Simulation summary

elementary step CNH* → NH* + C* on C54-TiSi2(131) with Si/Ti termination (indexed with a < b < c) | harmonic transition-state theory on optB88-vdW//rev-vdW-DF2 (remark: the same calculation in rev-vdW-DF2 missed its lab check on barriers) | log10(kf/s⁻¹) at 200 °C 1.3 | log10(kf/s⁻¹) at 300 °C 3.5 | log10(kf/s⁻¹) at 400 °C 5.0
amorphous phase of In-Ga-Zn-O with 4:1:1 cation stoichiometry, In atom (neighbours O at 2.05, 2.05, 2.23 and 2.32 Å; H at 1.86 Å; nearest metal In at 3.14 Å; 1.86 Å from the defect) at an O vacancy holding two H (charge +2; as one H on metal and a hydroxyl; the missing O was bonded to 4 In; nearest metals In at 2.1 Å, In at 2.2 Å, In at 2.3 Å, In at 2.7 Å and In at 3.6 Å) | r2SCAN (remark: not checked against measurements; a learned potential made the glass; includes a lasting rearrangement of the glass; without the cell's charged background, about 0.2 eV higher per unit of positive charge; with the core hole its sign may differ) | initial-state indium 1s core-electron binding energy minus its mean value in the film without defects 0.65 eV | initial-state contribution to the In 1s binding energy shift, referenced to the same atom with no defect present 0.31 eV
a vacancy of O at the 180° domain wall on (110) in polar orthorhombic (Pca21) HfO2, with the tetragonal pattern reversed and the polar layers in register, charge 0, defect at (0.25, 0.75, 0.25) of the non-polar parent's cell, 3-fold O site, one defect per 73 Å² of wall | LDA on r²SCAN+rVV10 geometries (remark: not checked against measurements) | binding energy between defect and domain wall, Eb > 0 for attraction 0.306 eV | magnitude of the energy change of the defect from one domain to the other 0.001 eV
bare W(110) surface, reaction Mo(PhEt)2 → C16H19Mo* + H* (by C-H scission; Mo(PhEt)2 = bis(ethylbenzene)molybdenum) at a full inhibitor layer of aniline (bound by aniline → C6H6N* + ½ H2; 2.0 per nm²), 1.48 nm² supercell, gas pressure 10 Pa | transition-state theory on r²SCAN+rVV10 (remark: not checked against measurements; with estimated vibrations) | Ea(from adsorbed state, 250 °C) in the Arrhenius rate law 0.01 eV | log10 A (s⁻¹), reaction from the adsorbed state, 250 °C 11.6 | log10(k/s⁻¹) from the adsorbed state at 250 °C 11.6 | log10 kr (reverse reaction, kr in s⁻¹) at 250 °C 7.0
bare (0001) β-Si3N4, C atom (bonded to H and 2 C, and to N of the surface; C-C 1.55 to 1.57 Å, C-surface N 1.49 Å) of intact adsorbed aniline, θ = 0.67 nm⁻² | r²SCAN+rVV10 (remark: the surface is metastable, as it has a lower form) | interatomic distance between bonded C and H atoms 1.09 Å | height above the topmost non-hydrogen atom of the adsorbate-free surface 1.0 Å
diffusion of the interstitial H along the Σ19 (331)[1-10] symmetric tilt grain boundary in diamond-cubic Si, charge state q = 0 | DD-PBE0 (remark: not checked against measurements; its electronic state is unsure) | segregation energy relative to the same defect in bulk Si (negative = favorable) -0.42 eV
SiClI3 adsorbate on NiSi2(111), Si-terminated | optB88-vdW//rev-vdW-DF2 (remark: the same calculation in rev-vdW-DF2 missed its lab check) | surface binding energy of the adsorbate, Eb (negative if bound) -0.85 eV | formation energy (gas-phase reference states: HCl, SiH4, HI, H2) -3.68 eV
AlN, substitutional Y on the Al site, defect conc. 1E20/cm³, charge 0 | r²SCAN + T-matrix and Boltzmann transport (remark: this method missed its lab check) | defect contribution to the mean phonon scattering rate at 2 THz 2.4 ns⁻¹ | defect contribution to the mean phonon scattering rate at 3 THz 44 ns⁻¹ | defect contribution to the mean phonon scattering rate at 4 THz 490 ns⁻¹ | defect contribution to the mean phonon scattering rate at 6 THz 110 ns⁻¹ | defect contribution to the mean phonon scattering rate at 8 THz 93 ns⁻¹ | defect contribution to the mean phonon scattering rate at 12 THz 71 ns⁻¹
amorphous InGaZnO4 quenched at 3 K/ps, O atom (bonded to 1 In, 2 Ga and 1 Zn; 2.71 Å from the defect) at an O vacancy (charge 0; the missing O was bonded to 3 In and 1 Zn; nearest metals In at 1.4 Å, In at 2.0 Å, In at 2.7 Å, Zn at 2.7 Å and Ga at 3.1 Å) | HSE06 on r²SCAN geometries (remark: such values missed their lab check; a learned potential made the glass; it may ionize in a larger cell) | ¹⁷O quadrupole coupling C_Q (eQV_zz/h) 3.00 MHz
zincblende Si0.5Ge0.5, Co interstitial, ordered phase of the alloy, minimum-energy defect configuration at each q | HSE06 (remark: the spin is unsure; not checked against measurements) | (0/+1) donor level above the valence band 1.03 eV | pressure coefficient of ε(+1/0) − EV -3 meV/GPa | shift per unit pressure of the (+1/0) trap depth measured from the conduction band edge, EC − ET -15 meV/GPa
gas-phase dissociative electron attachment e⁻ + Si(tBu)F2 → SiF2⁻ + tBu | B2GP-PLYP-D3(BJ)//ωB97X-D3(BJ) (remark: not checked against measurements) | 0 K thermochemical threshold energy 1.16 eV
gas-phase reaction TaCl4I → TaCl3I + Cl | a collision-limit estimate on PBE0-D3(BJ) (remark: not checked against measurements) | upper bound on log10(k∞/s⁻¹) at 200 °C -20.7 | upper bound on log10(k∞/s⁻¹) at 300 °C -14.1 | upper bound on log10(k∞/s⁻¹) at 400 °C -9.4
polar o-phase of Hf0.5Zr0.5O2 (Pca2₁), (011) growth plane, +1% biaxial strain, disorder represented by a single quasi-random Hf16Zr16O64 supercell | r²SCAN+rVV10 | average QTAIM atomic charge of Hf 2.73 e | average QTAIM atomic charge of Zr 2.69 e | average QTAIM atomic charge of O -1.36 e
the reaction vtms* → Si(CH3)2(CHCH2)* + CH3* on Cu(111), vtms: vinyltrimethylsilane, SiC5H12 | harmonic transition-state theory on r²SCAN+rVV10//rev-vdW-DF2 (remark: the same calculation in rev-vdW-DF2 missed its lab check on barriers) | log10(kf/s⁻¹) at 200 °C -1.9 | log10(kf/s⁻¹) at 300 °C 0.6 | log10(kf/s⁻¹) at 400 °C 2.3 | log10 of the reverse rate coefficient in s⁻¹ per surface site at 300 °C, for unit coverages of the reacting species 1.6 | log10 of the reactive sticking probability at 300 °C -9.2
the reaction Ti(N(CH3)2)CpN* → TiCpN* + N(CH3)2* on N/Ti-terminated TiN(100) | harmonic transition-state theory on r²SCAN+rVV10//rev-vdW-DF2 (remark: the same calculation in rev-vdW-DF2 missed its lab check on barriers) | log10(kf/s⁻¹) at 200 °C -5.6 | log10(kf/s⁻¹) at 300 °C -2.3 | log10(kf/s⁻¹) at 400 °C 0.1 | log10 of the reverse rate coefficient in s⁻¹ per surface site at 300 °C, for unit coverages of the reacting species 6.8
a 2-atom Ir cluster on monolayer MoSe2, lowest form found, unreacted with the surface | PBEsol (remark: the same calculation in r2SCAN+rVV10 missed its lab check; rests on an intact structure that is metastable against reacting with the surface; the flat form isn't level) | energy gain per atom on clustering of isolated adatoms (positive if clustering is favourable) 0.29 eV | E_(N−1) + E1 − EN (adsorbed clusters and isolated adatom) 0.59 eV | energy per atom relative to the bulk metal 4.33 eV | binding energy per atom relative to free atoms (positive = bound) 4.05 eV
interstitial H in a Ti3AlC(001)/m-HfO2(001)/Ti3AlC(001) stack, interface 1, 8.5 Å between the defect and the outermost electrode plane, in m-phase HfO2, 7.5·10¹³ cm⁻² | HSE06 (remark: one site in one model; run without spin; only one void was searched; not checked against measurements) | formation energy at the metal gate Fermi level, chemical potential from H2 molecules 0.48 eV
W_3 cluster on monolayer WS2, unreacted adsorbed state | PBEsol (remark: the same calculation in r2SCAN+rVV10 missed its lab check; rests on an intact structure that is metastable against reacting with the surface; the flat form isn't level) | energy of the heaped or upright form less the flat-lying form 0.07 eV
CGaNb2 MAX phase, structure optimized with r2SCAN | PBEsol + Boltzmann transport with a constant mean free path (remark: the same calculation in r2SCAN missed its lab check; so anisotropic that a polycrystal's value can lie far from the mean) | Hall carrier density at 295 K from the absolute value of the average Hall coefficient 9.22 ×10²² cm⁻³ | ratio of Hall mobility to mean free path (in nm) at 295 K 0.511 cm² V⁻¹ s⁻¹
Al adatom on Al/Mo-terminated A15 Mo3Al(100), unreconstructed, termination with the lowest surface energy | r²SCAN + transition-state theory with r²SCAN vibrations (remark: this method missed its lab check on pure metals' adatoms; may include the magnetism of the slab's underside; uses lower magnetic states in which it wasn't relaxed; this ideal face wouldn't be stable in equilibrium) | log₁₀[D/(cm² s⁻¹)] of the defect itself at 300 °C in the slower of two perpendicular surface directions -12.8
the gas-phase dissociative electron attachment e⁻ + PFCl → PCl + F⁻ | r²SCAN-D4//ωB97X-D3(BJ) (remark: not checked against measurements) | 0 K thermochemical threshold energy 1.55 eV
amorphous In-Ga-Zn oxide (In:Ga:Zn = 5:1:6), O atom (bonded to 2 In and 2 Zn at 1.94 to 2.20 Å), defect-free, quenched sample 2 | r²SCAN with semicore states (remark: such values missed their lab check; a learned potential made the glass) | ¹⁷O quadrupole coupling C_Q (eQV_zz/h) -1.30 MHz
Mo (Im-3m, cubic), Pd on a lattice site | LAK + defect scattering theory | specific residual resistivity (dilute limit) 7.08 μΩ cm per at.%
the reaction Mo((CH3)3CNH)(NH)* → Mo((CH3)3CN)(NH)* + H* on Mo/N-terminated β-Mo2N(001) | RPBE//rev-vdW-DF2 (remark: the barrier may be too low, as DFT didn't follow the whole path) | activation barrier relative to the adsorbed reactant 0.76 eV
polar o-Hf0.5Zr0.5O2 with 18.8% of the cations replaced by Bi and 4.69% of the O sites left vacant as compensation, stress-free, single Hf13Zr13Bi6O61 special quasirandom structure, collective polarization reversal through the Pbcm intermediate with oxygen crossing the cation planes | r²SCAN+rVV10 | mean anion displacement relative to the cations 0.669 Å | effective charge per anion over the polarisation reversal path -2.08 e
one Ti atom on free-standing graphene with a divacancy whose 4 rim atoms are replaced by N and O in turn | RPBE on r²SCAN+rVV10 geometries (remark: not checked against measurements; leaving the opening costs more) | permeation barrier across the sheet, referenced to the landing site 0.53 eV
Si dangling bond (backed by three C) with N in place of the Si near the interface of Al2O3 on 4H-SiC(0001), in the 4H-SiC, 0.9 Å away from interface 1 with Al2O3, Si face (0001) | TASK (remark: one site in one model; the same calculation in HSE06 missed its lab check) | (+1/0) charge transition level above the VBM of 4H-SiC 0.44 eV | (0/-2) charge transition level above the VBM of 4H-SiC 2.55 eV
a-InZnO (In:Zn = 1:3), O atom (bonded to 2 In and 2 Zn; 2.93 Å from the defect) at an O vacancy holding one H (charge +1; as H on metal; the missing O was bonded to 3 In and 1 Zn; nearest metals Zn at 2.0 Å, In at 2.1 Å, In at 2.2 Å, In at 2.7 Å and Zn at 2.8 Å) | r2SCAN (remark: not checked against measurements; a learned potential made the glass; without the cell's charged background, about 0.2 eV higher per unit of positive charge; with the core hole its sign may differ) | initial-state oxygen 1s core-electron binding energy minus its mean value in the film without defects 0.28 eV | initial-state contribution to the O 1s binding energy shift, referenced to the same atom with no defect present -0.17 eV
pristine NiAl(110), C atom (bonded to H and 2 C, and to Ni of the surface) of intact adsorbed hexafluoroacetylacetone (enol), θ = 1.08 nm⁻² | r²SCAN+rVV10 | interatomic distance between bonded C and H atoms 1.09 Å | minimum C–C bond length 1.43 Å | longest C–C bond 1.48 Å | adsorbate–surface C–Ni bond length 2.07 Å | height above the topmost non-hydrogen atom of the adsorbate-free surface 1.9 Å
elementary step CHCCHCC* → CHCC* + CHC* on IrAl(110) with mixed Al/Ir termination | RPBE//rev-vdW-DF2 | activation barrier relative to the adsorbed reactant 2.31 eV
Si–O bond cleavage in the silicon oxynitride cluster model Si(NH2)(OH)2-OSiH3 by H3PO4 in aqueous solution, with 3 extra explicit water molecules and 1 M etchant, via an associative route | r²SCAN-D4/SMD//B3LYP-D4 (remark: this method missed its lab check; no saddle was found, so a constrained structure stands in for it) | activation free energy from the separated reactants to the first transition state (Si–O bond formation) at 25 °C -4.0 kJ/mol
Mo(CO)6 on dehydrated amorphous SiO2 with strained, exposed Si and 1.4 free OH/nm², associative (non-dissociative) adsorption at 0.69 nm⁻² | RPA@PBEsol//r²SCAN+rVV10 (remark: not checked against measurements; one small patch, and a learned potential made the glass; the surface is metastable, as it has a lower form) | adsorption energy, negative when adsorption is favourable -0.47 eV